GaSc6N7 in I4/mmm, P on the N site (site 3 of 4), 7.14% P
functional: HSE06
remark: doubtful: the run may have ended in a false, metastable or unconverged electronic or spin state
computed widest gap in the density of states around EF: 0.390 eV
computed HOMO-LUMO gap: 0.390 eV

CaLa2Pd in Pnma, (001) surface, 9.6 Å film
functional: vdW-DF3-opt1
work function: 3.19 eV

NiAuSn4 in P4/mmm, (101) surface, 11.2 Å film
functional: PBEsol
work function: 4.20 eV

Co2PdPtNi8 in C2/m
functional: HSE06
magnetization M: 1.02 μ_B/atom

AuIrTi4 in P4/mmm, Cu on the Ir site, 1 in 4
functional: optPBE-vdW
density of electronic states g(E) within roughly 0.4 eV on either side of the Fermi level: 0.689 states/eV per atom

Mn4Sr2Si3Ge in Amm2
functional: r2SCAN
enthalpy of formation: -0.41 eV per atom

B5P2As2Sb in Imm2, C substituting for B (next to 2 As and 2 Sb), 1 in 25
functional: r2SCAN
remark: doubtful
substitution energy: 2.45 eV

TiTaMoIr in F-43m, (110) surface, 8.9 Å film
functional: r²SCAN+SOC
surface formation energy: 2.92 J m-2

SnGeSi4 in P3m1, neutral vacant Ge site (next to 1 Ge and 3 Si), 36-atom cell, from the pure elements
functional: BEEF-vdW
remark: doubtful: it includes the strain energy of another functional's geometry
E_form: 0.01 eV

Mo2SSe2Te in Cm
functional: LDA
computed Eg (direct): 1.214 eV

(11-20)-oriented CdTlSbCl6 surface in P312, 10.2 Å film
functional: PBEsol
electron affinity: 3.72 eV

Mg2BaAs2 in I4/mmm, neutral Li in an interstitial position, 45-atom cell, from the pure elements
functional: r2SCAN
remark: doubtful
E_form: 1.33 eV

Mo3Gd2O12 in P-421m
functional: HSE06
remark: doubtful: it includes the strain energy of another functional's geometry
enthalpy of formation: -2.54 eV per atom

NiSnBi in R-3m, (11-20) surface, 8.5 Å film
functional: LDA
remark: doubtful
density of electronic states g(E) within roughly 0.2 eV on either side of the Fermi level: 0.503 states/eV per atom

(001)-oriented CuMg2As2O8 surface in P-1, 12.4 Å film
functional: HSE06
electron affinity: 4.74 eV

In3Sc2YN6 in Pmmm, S on the N site (next to 4 In and 2 Sc), 1 in 24
functional: r2SCAN
lattice constant a: 3.303 Å
cell length b: 4.734 Å
c-axis length: 9.921 Å
average distance from the dopant site to its 6 nearest neighbors: 2.530 Å
ΔV_atom/V_atom: 2.695 %

(100)-oriented CuKFCl2 surface in I4/mcm, 3.5 Å film
functional: LDA
work function: 6.48 eV

(101)-oriented CuScOS surface in P4/nmm, 13.2 Å film
functional: HISS
computed Eg (direct): 3.051 eV

Al2TeSeS3 in Cm
functional: PBEsol+D3
mh* (harmonic average over directions): 0.372 m_e

AuNiNb6 in Pm-3, Co on the Ni site, 1 in 4
functional: MS-PBEl
density of electronic states g(E) within roughly 0.4 eV on either side of the Fermi level: 1.143 states/eV per atom

(101)-oriented Ga3VNb4 surface in I4/mcm, 8.9 Å film
functional: HSE06
density of electronic states g(E) within roughly 0.2 eV on either side of the Fermi level: 0.632 states/eV per atom

La3NOS2 in C2/m, Br on the S site (6-fold site), 1 in 8
functional: r2SCAN
lattice constant a: 15.87 Å
cell length b: 4.096 Å
c-axis length: 10.09 Å
ΔV_atom/V_atom: 0.488 %

Fe6GeGa in P-6m2
functional: MS-PBEl
density of electronic states g(E) within roughly 0.4 eV on either side of the Fermi level: 0.596 states/eV per atom
spin polarisation near the Fermi level: -13.86 %
highest spin magnetic moment among all atomic sites: 2.261 μ_B

Co5Ga4Al in P4/mmm, (110) surface, 8.0 Å film
functional: LDA
density of electronic states g(E) within roughly 0.2 eV on either side of the Fermi level: 0.764 states/eV per atom

Ga2Cu3NiHf2 in P3m1, neutral vacant Ga site (next to 6 Cu), 32-atom cell
functional: rev-vdW-DF2
density of electronic states g(E) within roughly 0.4 eV on either side of the Fermi level: 0.495 states/eV per atom

(110)-oriented Cs3Te2Se2 surface in P-1, 13.1 Å film
functional: PBEsol
work function: 3.58 eV

Ir2LaGeP in Cmme, Si on the Ge site, 1 in 6
functional: r2SCAN
lattice constant a: 5.900 Å
cell length b: 5.905 Å
c-axis length: 10.09 Å
average distance from the dopant site to its 4 nearest neighbors: 2.454 Å
ΔV_atom/V_atom: -0.451 %

Mo2AsS2 in P-1, neutral vacant As site, 30-atom cell
functional: r²SCAN+D3(BJ)-ATM
density of electronic states g(E) within roughly 0.4 eV on either side of the Fermi level: 0.327 states/eV per atom

CrCu2Se4, 2D sheet
functional: HISS
computed widest gap in the density of states around EF: 1.313 eV
computed HOMO-LUMO gap: 1.313 eV

YInSe3 in R-3, neutral In interstitial, 30-atom cell, from the pure elements
functional: HSE06
remark: doubtful: it includes the strain energy of another functional's geometry
E_form: 1.57 eV

In5NiY3, film, in (10-10) orientation,, about 13 Å thick (on the ordered crystal's own axes), with Tl for the outermost In
functional: r2SCAN
work function: 3.67 eV

CaGe2 in P-3m1, neutral vacant Ge site (site 3 of 4), 36-atom cell, Ge-rich
functional: PBEsol
E_form: 2.13 eV